The reaction SiH3* + H* → SiH2* + H2(g) (elimination from an adsorbed fragment; the group's H leaves with the other site's H) at an atom of a step's edge and the lower terrace's nearest (Si-SiH3 and C-H) on stepped (000$\bar{1}$) surface of 4H-SiC (bilayer step height), all other surface sites capped by H (2.62 nm² supercell) was studied in rev-vdW-DF2//r2SCAN+rVV10 (remark: not checked against measurements), where its activation barrier equals 2.97 eV and its reverse barrier (from the adsorbed products) equals 2.27 eV.

Within PBEsol on HSE06 geometries, scandium in an interstitial position (Sc$_{\mathrm{i}}$) in diamond cubic silicon (charge 0, spin 3/2, about Td symmetry, nucleus: Si with 4 Si at 2.32 to 2.35 Å, 4.82 Å from the atom with the most spin, mean of 4 alike) (remark: the ground state is unsure; sensitive to the k-mesh; the isotropic part lacks core polarization) is found to have an isotropic ²⁹Si hyperfine coupling a of -5.98 MHz and an axial ²⁹Si hyperfine coupling b (A∥ = a + 2b) of 0.05 MHz.

the gas-phase dissociative electron attachment e⁻ + GeCl3(SMe) → GeCl3 + SMe⁻ was studied in r2SCAN-D4//ωB97X-D3(BJ) (remark: not checked against measurements), where its thermochemical threshold energy at 0 K equals 1.18 eV.

Within r2SCAN, an O atom (bonded to 3 Ga; 3.30 Å from the defect) at interstitial H (charge +1; as a hydroxyl; nearest metals Ga at 2.5 Å, Ga at 2.6 Å, Ga at 2.6 Å, Ga at 3.2 Å and Ga at 3.3 Å) in amorphous Ga2O3 (remark: such values missed their lab check; a learned potential made the glass) is found to have a quadrupole coupling C_Q of ¹⁷O of 3.21 MHz and a field-gradient asymmetry η of 0.65.

Within r2SCAN, polar orthorhombic (space group No. 29) ZrO$_2$ co-substituted with Gd (6.25% of cation sites) and Sc (6.25% of cation sites) plus compensating O-site vacancies (3.12% of O sites) (unstressed, one Zr$_{28}$Gd$_2$Sc$_2$O$_{62}$ special quasi-random structure, single-domain, long axis labelled 1, positive 3 along the polarization relative to the fluorite parent phase) (remark: not checked against measurements; a more distorted form of the stress-free polar phase is lower) is found to have an elastic constant C44 of 71 GPa, an elastic constant C55 of 63 GPa and an elastic constant C66 of 93 GPa.

Within HISS, interstitial H in amorphous InGaZnO$_4$ (cooling rate of 270 × 10¹² K/s) (averaged over sites) (remark: a learned potential made the glass; not checked against measurements; only 14 of 32 sites gave a value; in r2SCAN it would probably ionise first at some sites; a larger cell would probably lower r2SCAN's barrier at some sites) is found to have a lowest single-hop barrier (charge -1, from H on metal to a hydroxyl) of 1.32 eV.

Within optB88-vdW//rev-vdW-DF2, SiH$_3$N(CH$_3$)$_2$ adsorbed on the Mo(321) surface (remark: the same calculation in rev-vdW-DF2 missed its lab check on binding energies; some starts fell apart, so it may be short-lived) is found to have a harmonic free energy of adsorption at 10 Pa (200 °C) of -1.39 eV, a harmonic free energy of adsorption at 10 Pa (300 °C) of -1.09 eV and a harmonic free energy of adsorption at 10 Pa (400 °C) of -0.80 eV.

Within r2SCAN, V_PdV_Si in palladium monosilicide (PdSi) (Pnma, orthorhombic) (remark: not checked against measurements; a lower path may exist) is found to have a migration volume (along c) of -3.7 Å³, a Vineyard attempt frequency (along c) of 150 THz and a magnitude of the saddle's imaginary frequency (along c) of 2.2 THz.

An O atom (neighbours Zn at 1.98 Å (which has 4 O), Zn at 2.00 Å (4 O), In at 2.17 Å (6 O), In at 2.22 Å (5 O); 2.65 Å from the defect) at interstitial H (charge -1; as H on metal; nearest metals In at 1.8 Å, Ga at 2.2 Å, Ga at 2.7 Å, Zn at 3.1 Å and In at 3.1 Å) in amorphous In-Ga-Zn oxide (In:Ga:Zn = 1:2:1) was studied in LAK ΔSCF on r2SCAN geometries (remark: not checked against measurements; a learned potential made the glass; usually not the lowest form at this charge; without the cell's charged background, about 0.2 eV higher per unit of positive charge), where its core-level O 1s binding-energy shift (relative to its element's mean in the defect-free film) equals -0.53 eV.

Dicarbonyl(cyclopentadienyl)(ethyl)ruthenium adsorbed on amorphous HfO$_2$ surface with an OH density of 6.7 nm⁻² (surface cell area 1.19 nm²) was studied in r2SCAN+rVV10 (remark: not checked against measurements; one patch of a glass that a learned potential made), where its molecular adsorption energy (negative if bound) equals -1.05 eV.

Within ωB97X-D3(BJ), the gas-phase ligand-exchange reaction SiH$_2$Cl$_2$ + AlI$_3$ → SiH$_2$ClI + AlClI$_2$ is found to have an activation entropy at 298 K and 1 bar (from separated reactants, singlet path) of -171.7 J/(mol K) and a zero-point contribution to the activation enthalpy (from separated reactants, singlet path) of 2.5 kJ/mol.

Within optB88-vdW//rev-vdW-DF2, the reaction CH2NH* → CHNH* + H* on N/Ti-terminated TiN(100) (remark: the same calculation in rev-vdW-DF2 missed its lab check) is found to have an activation barrier from the adsorbed reactant of 1.22 eV and an energy of the transition state relative to the gas-phase reactant of 0.12 eV.

Within optB88-vdW//r2SCAN+rVV10, the reaction RuCpEt(CO)2 → Ru(C5H5)(CO)2* + Et* (RuCpEt(CO)2 = dicarbonyl(cyclopentadienyl)(ethyl)ruthenium) on bare W(110) slab (surface cell area 1.13 nm²) (remark: r2SCAN+rVV10 missed its lab check on barriers) is found to have an activation barrier (from the adsorbed state) of 0.50 eV and a transition-state energy (relative to the separated reactants) of -3.14 eV.

Within r2SCAN+rVV10 with HSE06 band edges + a hydrogenic model with r2SCAN's band mass, F on S's site in 1T-HfS2 (P-3m1) (in the growth that favours it most, with chemical potentials relative to the elements of -4.73 eV for F and -1.85 eV for S) (remark: not checked against measurements) is found to have a formation energy with Fermi level at valence band top (charge 0) of 1.21 eV.

Within rev-vdW-DF2, Ti(CH3)2Cp2 adsorbed on Si-terminated C54-TiSi2(111) precovered with 8.8 Si per nm² (supercell area of 1.82 nm²) (remark: a pose with a barely broken bond is lower; an adsorbed state may be short-lived; the search may have missed a lower arrangement of the layer) is found to have a longest Ti-C bond length within the adsorbate of 2.46 Å and a longest C-C bond length within the adsorbate of 1.43 Å.

An O atom (bonded to 2 In and 1 Ga; 3.67 Å from the defect) at interstitial H (charge -1; as a hydroxyl; nearest metals Ga at 2.4 Å, Ga at 2.5 Å, In at 2.7 Å, Ga at 2.8 Å and In at 3.0 Å) in amorphous In-Ga oxide (In:Ga = 3:1) was studied in HSE06 on r2SCAN geometries (remark: such values missed their lab check; a learned potential made the glass; it may ionize in a larger cell; metals trap two of the electrons, and in HSE06 such forms are almost never as stable as charge +1; includes a lasting rearrangement of the glass), where its quadrupole coupling C_Q of ¹⁷O equals 4.56 MHz.

Within RPBE, zirconium diboride (ZrB$_2$) (P6/mmm, hexagonal) (AlB$_2$-type phase, under pure shear stress on (0001) along [1$\bar{1}$00]) (remark: the same calculation in r2SCAN missed its lab check; in r2SCAN an instability sets in before the peak) is found to have an ideal shear strength (first peak of the true stress) of 39.2 GPa.

Within r2SCAN ΔSCF on r2SCAN+rVV10 geometries, an O atom (in C9H17N2O3Zr; bonded to H and O; accepting an H bond from O, donating an H bond to O) of the adsorbed product of the step O-Zr(C5H5)(NMe2)2* + O3 → O-Zr(C5H5)(NMe2)(NMeCH2-OOOH)* (earlier: ZrCp(NMe2)3 binds at O-H and loses NMe2 as HNMe2) on α-cristobalite SiO2(101) with 4.9 single silanols per nm² (coverage 0.61 per nm²) (remark: its lab check passed, but had no case like this; the product may have lower forms; less sure, as electrons probably drifted into a level that the hole pulls down) is found to have a core-level O 1s binding energy (from the vacuum level of the adsorbate-free surface, calibrated to one measured line) of 539.14 eV, a core-level O 1s binding-energy shift (relative to the substrate's own line) of 1.16 eV and a final-state (screening) part of the O 1s shift (relative to the substrate's own line) of -0.30 eV.

Within rev-vdW-DF2, the reaction Ni(PF3)4(g) + 1/2 [AlCl3]2(g) + 3/2 H2(g) → NiAl(s) + 4 PF3(g) + 3 HCl(g) (remark: this method missed its lab check, putting depositions too far uphill) is found to have an electronic reaction energy of 4.23 eV, a reaction free energy with each gas at 1 bar (200 °C) of 0.99 eV, a reaction free energy with each gas at 1 bar (300 °C) of 0.37 eV and a reaction free energy with each gas at 1 bar (400 °C) of -0.23 eV.

Within DD-r2SCAN, S on O's site in bixbyite In2O3 (Ia-3) (in its lowest form at each charge) (remark: not checked against measurements) is found to have a lowest principal value of the elastic dipole (positive if it expands the crystal) (charge +2, Fermi level at the valence band top) of 10.8 eV, a middle principal value of the elastic dipole (positive if it expands the crystal) (charge +2, Fermi level at the valence band top) of 15.7 eV and a highest principal value of the elastic dipole (positive if it expands the crystal) (charge +2, Fermi level at the valence band top) of 25.0 eV.

Within r2SCAN, interstitially incorporated Zn in amorphous Ta$_2$N (largest interstitial voids as initial sites, relaxed, arithmetic mean over sites) (remark: this method missed its lab check; a learned potential made the glass; the glass settled further at some sites; other atoms move most in some hops; single hops understate the barrier to diffusion) is found to have a barrier of the easiest single hop of 2.09 eV and a solution energy at the easiest hop's saddle (against bulk Zn) of 2.20 eV.

Within TASK, a single nitrogen vacancy near the interface of fully strained Al$_{0.25}$Ga$_{0.75}$N on (0001)-oriented GaN (d = 0.9 Å from interface 2 into GaN, (000$\bar{1}$) N-face of GaN abutting Al$_{0.25}$Ga$_{0.75}$N, NN: 1 Al + 3 Ga) (remark: one site in one model; one charge is only metastable; the same calculation in HSE06 missed its lab check) is found to have a transition level above valence band of GaN (+2/+1) of -0.11 eV.

Within r2SCAN+rVV10, a free-standing (001) slab of polar orthorhombic (Pca21) HfO$_2$ with 6 cation layers (polar axis c, 1×2 cell, with 2 × (OH⁻ added on the positive face and H⁺ added on the negative face), doped with 1 Nb for Hf and 1 N for O per 52 Å² cell, dopants in the outermost cation layer at the polarization's positive face) (remark: not checked against measurements; includes a lasting rearrangement of the host) is found to have a solution energy (taking up monoclinic NbON and giving off monoclinic HfO2) of -0.679 eV per Nb.

Cu on Ti's site in rutile TiO2 (P42/mnm) (charge +2, spin 5/2, about C1 symmetry, nucleus: Ti with 6 O at 1.82 to 2.13 Å, 3.19 Å from the atom with the most spin) was studied in PBEsol on HSE06 geometries (remark: a lower, rearranged state exists; not a gapped ground state in this method), where its net spin on the atom (in its Voronoi cell) equals -0.033 electrons.